crystal & symmetry & case & functional & remark & result \\
\hline
hexagonal molybdenum ditelluride & - & phosphorus substitutional on molybdenum & r²SCAN+rVV10 with HSE06 band edges & this method missed its lab check on levels & zero phonon line (hole capture at charge -1) 0.67 eV; relaxation energy (hole capture at charge -1) 0.05 eV; emission width at 300 K (hole capture at charge -1) 0.12 eV \\
a-SiO$_{2}$ (4.1 OH/nm²) & - & reaction O-H* + Mo(NMe2)4 → O-Mo(NMe2)3* + HNMe2 (Mo(NMe2)4 = tetrakis(dimethylamido)molybdenum) at a full inhibitor layer of (dimethylamino)trimethylsilane (bound by SiMe3(NMe2) + H* → SiC3H9* + C2H7N; 2.8 per nm²), less one molecule per cell,, 1.45 nm² cell, gas at 10 Pa & transition-state theory on HSE06-D3(BJ)//r²SCAN+rVV10 & not checked against measurements; from a constrained structure, not a true saddle; its electronic state is in doubt; one patch of a glass that a learned potential made; the slab has a lower form; with estimated vibrations & log10 of the net rate per site in s⁻¹, ignoring competing reactions (150 °C) -9.7; log10 of the net rate per site in s⁻¹, ignoring competing reactions (250 °C) -8.8; log10 of the net rate per site in s⁻¹, ignoring competing reactions (350 °C) -8.1 \\
CH$_{2}$Cl + I channel of gas-phase CH$_{2}$ClI dissociation & - & - & ωB97M-V//ωB97X-D3(BJ) & not checked against measurements & bond dissociation energy at 0 K 2.02 eV \\
an As dangling bond (backed by three Ga) near the interface of HfO2 on GaAs(110) & - & 1.2 Å into the GaAs from interface 2, the lower (110) face of GaAs against HfO2, total charge +1, reaction: among the atoms of As-H + H on an anion, a step that breaks As-H and O-H and forms As-H and As-H & HSE06 hybrid DFT & one path at one site in one model; a more direct path may be much lower; not checked against measurements & forward barrier 1.59 eV \\
zinc oxide (ZnO) & - & copper substitutional on zinc next to a fluorine substitutional on oxygen, charge +1, spin 1/2, about Cs symmetry, nucleus: O with 1 Cu at 1.87 Å and 3 Zn at 1.97 to 2.01 Å, 1.87 Å from the atom with the most spin, mean of 2 alike & PBEsol on HSE06 geometries & - & isotropic ¹⁷O hyperfine coupling a -8.40 MHz; axial ¹⁷O hyperfine coupling b (A∥ = a + 2b) -15.6 MHz; quadrupole coupling eQVzz/h of ¹⁷O -1.55 MHz; net spin on the atom (in its Voronoi cell) 0.094 electrons \\
loss of one Ag atom from Ag(C$_{2}$H$_{4}$) to give C$_{2}$H$_{4}$ in the gas phase & - & - & CCSD(T)//ωB97X-D3(BJ) & not checked against measurements & bond dissociation energy at 0 K 0.09 eV \\
lone Cu adatom on an Zr-doped Cu(100) surface (1/4 of top-layer sites substituted) & - & - & transition-state theory on r²SCAN+rVV10 & not checked against measurements; a lower route may have been missed; the adatom is metastable, as it's lower once it enters or rearranges the surface; the adatom is partly embedded, or the surface buckles under it; the added element's arrangement is assumed; the prefactor is assumed, and may be tenfold off & rate per path of exchange with a surface atom (25 °C) 76000 s⁻¹; rate per path of exchange with a surface atom (100 °C) 3e+06 s⁻¹; rate per path of exchange with a surface atom (250 °C) 2e+08 s⁻¹; rate per path of exchange with a surface atom (400 °C) 2.1e+09 s⁻¹ \\
hydroxylated MgO(111), with 13.1 bridging OH per nm² & - & reaction O-H* + InMe3 → O-InMe2* + CH4 (first ligand exchange), 0.91 nm² cell & rev-vdW-DF2//r²SCAN+rVV10 & r2SCAN+rVV10 missed its lab check on barriers & activation barrier (from the adsorbed state) 0.83 eV; transition-state energy (relative to the separated reactants) -0.12 eV; reverse barrier (from the adsorbed products) 1.31 eV; overall barrier (largest rise from any state to a later one, desorption included) 0.83 eV \\
In-Ga-Zn oxide (amorphous, 3:1:2 metal atomic ratio) & - & In atom (neighbours O at 2.13, 2.17, 2.17, 2.17, 2.22 and 2.27 Å; nearest metal Zn at 2.91 Å), defect-free, quenched sample 2 & r2SCAN meta-GGA & not checked against measurements; a learned potential made the glass & initial-state In 1s binding-energy shift (relative to its element's mean in the defect-free film) -0.26 eV \\
H interstitial in amorphous In-Zn-O (In:Zn = 1:5) & - & 150-atom sample no. 3 & r2SCAN meta-GGA & a learned potential made the glass; not checked against measurements; the RPA puts such levels lower in energy & transition level below conduction band (+1/-1, between each charge's most stable site, counting only the hydride at -1) -0.90 eV \\
amorphous phase of Hf$_{2}$Si$_{2}$O$_{5}$N$_{2}$ & - & reaction Hf-N + NH3 → Hf-NH2 + H-N of one molecule with one Hf-N bond, at one 2.33 Å bond picked as typical, with the attacked Hf bonded to 6 O and 1 N, and the leaving N to 1 Si and 3 Hf at angles of 90°, 101° and 114° to the bond & PBE0-D3(BJ) on r²SCAN+rVV10 geometries & not checked against measurements; a learned potential made the glass; other bonds change too; the search is unsure in glasses with a metal; includes a lasting rearrangement of the glass & energy of the molecule beside the bond before it reacts (relative to the free gas and the empty glass) 0.60 eV \\
the gas-phase dissociative electron attachment e⁻ + WH2F4 → WHF4 + H⁻ & - & - & r²SCAN-D4//ωB97X-D3(BJ) & not checked against measurements & thermochemical threshold energy at 0 K 1.58 eV \\
amorphous In-Ga-Zn oxide (In:Ga:Zn = 4:2:3) & - & O atom (bonded to 3 In and 1 Zn; 3.06 Å from the defect) at interstitial H (charge +1; as a hydroxyl; nearest metals Ga at 2.4 Å, In at 2.7 Å, Ga at 2.8 Å, In at 2.8 Å and In at 2.8 Å) & r2SCAN meta-GGA & not checked against measurements; a learned potential made the glass; without the cell's charged background, about 0.2 eV higher per unit of positive charge; with the core hole its sign may differ & initial-state O 1s binding-energy shift (relative to its element's mean in the defect-free film) 0.09 eV; initial-state O 1s binding-energy shift (relative to the same atom without the defect) 0.17 eV \\
O interstitial in amorphous In-Zn-O (In:Zn = 1:2) & - & at a site where it rests at charge 0 as a peroxide ion, with O bonded to Zn at 1.97 Å, Zn at 2.08 Å, and O bonded to In at 2.13 Å, In at 2.23 Å, Zn at 2.42 Å & HSE06 (relaxed in HSE06) & a learned potential made the glass; not checked against measurements, and a related check on crystals missed; one site in one model & transition level below conduction band (0/-1) 0.23 eV; transition level below conduction band (-1/-2) 0.62 eV; transition level above valence band (0/-2) 1.70 eV; transition level above valence band (0/-1) 1.90 eV; transition level above valence band (-1/-2) 1.51 eV \\
clean Si(001)-2×1, with one Ga atom just under the site & - & reaction Si2H6(g) → Si2H5* + H* (dissociative adsorption) at the two atoms of one dimer (bare Si and bare Si), 2.36 nm² cell & RPBE//r²SCAN+rVV10 & r2SCAN+rVV10 missed its lab check on barriers & activation barrier (from the adsorbed state) 0.16 eV; transition-state energy (relative to the separated reactants) 0.29 eV; reverse barrier 1.85 eV; overall barrier (largest rise from any state to a later one) 0.29 eV \\
H-covered Si(001)-2×1, with its top two layers of Ge & - & reaction H* + H* → H2(g) (recombinative desorption) at neighbouring atoms of two dimers in one row (Ge-H and Ge-H), 2.36 nm² cell & RPBE//r²SCAN+rVV10 & r2SCAN+rVV10 missed its lab check on barriers & activation barrier 1.37 eV; reverse barrier (from the adsorbed products) -0.01 eV; overall barrier (largest rise from any state to a later one, desorption included) 1.37 eV \\
Be-Si co-doped wurtzite AlN with 25% Be and 25% Si on the cation sites & - & stress-free, one quasi-random Al24Be12Si12N48 cell, single domain & DFT-LDA & not checked against measurements & elastic constant C11 406 GPa; elastic constant C12 130 GPa; elastic constant C13 107 GPa; elastic constant C33 404 GPa; elastic constant C44 124 GPa \\
singly coordinated O bonded to one Hf near the a-HfO$_{2}$/monolayer WSe$_{2}$ interface & - & 1.3 Å into the amorphous HfO2 from interface 1 & HSE06+D3(BJ) & one site in one model & net spin moment (charge state 0) 1 μB; length of the O atom's shortest bond, to Hf (charge state 0) 1.998 Å; intrinsic atomic orbital (IAO) charge of the O atom (charge state 0) -0.46 e; largest Hirshfeld spin of one atom, on O (charge state 0) 0.90 μB \\
amorphous InGaZnO4 of low density (5.53 g/cm³) & - & O atom (bonded to 2 In and 2 Zn at 2.00 to 2.21 Å), defect-free, quenched sample 6 & r2SCAN meta-GGA & such values missed their lab check; a learned potential made the glass & quadrupole coupling C_Q of ¹⁷O 2.30 MHz; field-gradient asymmetry η 0.68 \\
hydroxylated monoclinic HfO$_{2}$(-111) surface (2.3 terminal OH/nm², 2.3 bridging OH/nm²) & - & O atom (bonded to C, and to Hf of the surface; one of 2 alike) of intact adsorbed tricarbonyl(1,3-cyclohexadiene)ruthenium, coverage 0.76 per nm² & r²SCAN ΔSCF on r²SCAN+rVV10 geometries & its lab check passed, but had no case like this & core-level O 1s binding energy (from the vacuum level of the adsorbate-free surface, calibrated to one measured line) 539.03 eV; core-level O 1s binding-energy shift (relative to the substrate's own line) 3.82 eV; initial-state part of the O 1s shift (relative to the substrate's own line) 3.17 eV; final-state (screening) part of the O 1s shift (relative to the substrate's own line) 0.65 eV \\
transfer of one hydrogen atom from CH$_{3}$CHCH$_{2}$* to the surface, leaving CH$_{2}$CHCH$_{2}$*, on Co/Si-terminated CoSi(100) with Si preadsorbed at an areal density of 15.4 nm⁻² & - & 1.17 nm² cell & RPBE//rev-vdW-DF2 & the surface itself rearranges; the layer rearranges into a higher form than its reference, and a lower one may exist; the barrier may be too high, as the path starts above the reactants' lowest state & reverse activation barrier from the separately adsorbed products 1.38 eV \\
NH adsorbed on Si-terminated tetragonal MoSi2(112) precovered with 16.9 Si per nm² & - & 1.24 nm² cell & RPBE//rev-vdW-DF2 & the same calculation in rev-vdW-DF2 missed its lab check on clean surfaces; the surface itself rearranges; the layer rearranges into a lower form than its reference & formation energy (against NH3(g) and H2(g)) -0.70 eV; change in adsorption energy from the clean surface (positive if weaker) -0.58 eV \\
beta-silicon nitride & - & arsenic substitutional on silicon, charge -2, spin 1/2, about C1 symmetry, nucleus: N with 3 Si at 1.72 to 1.75 Å, 3.06 Å from the atom with the most spin & DD-PBE0 on HSE06 geometries & this charge is never the stable one & isotropic ¹⁴N hyperfine coupling a 5.80 MHz; axial ¹⁴N hyperfine coupling b (A∥ = a + 2b) 1.86 MHz; quadrupole coupling eQVzz/h of ¹⁴N -2.43 MHz; net spin on the atom (in its Voronoi cell) 0.048 electrons \\
ZrBe$_{2}$ & P6/mmm & - & r2SCAN meta-GGA & not checked against measurements; the lattice has imaginary phonons at 295 K in one or more functionals & product ρλ of resistivity and mean free path (constant mean free path, along a) 12.4 ×10⁻¹⁶ Ω m²; product ρλ of resistivity and mean free path (constant mean free path, along c) 6.80 ×10⁻¹⁶ Ω m²; product ρλ of resistivity and mean free path (constant mean free path, averaged over directions) 9.74 ×10⁻¹⁶ Ω m² \\